Simulation summary

| Formula | Symmetry | System | Theory | Net moment [μB/atom] |
|---|---|---|---|---|
| PdCo2RhO6 | R3 | R3 ordered phase, 100% dissimilar pairs | DFT-r2SCAN | 0.30 |
| VMoFe2As4 | Pm | - | DFT-PBEsol | 0.56 |